First-principles data

Formula, Theory, Remark, Activation energy relative to the separately adsorbed reactants [eV]
the reaction RuCl2(CO)3* + Zn(C2H5)* → Zn(C2H5)Cl* + RuCl(CO)3* on Ru(0001), r2SCAN+rVV10//rev-vdW-DF2, "the same calculation in rev-vdW-DF2 missed its lab check; only an estimate, as no saddle converged; a reactant or product has no intact minimum", 0.84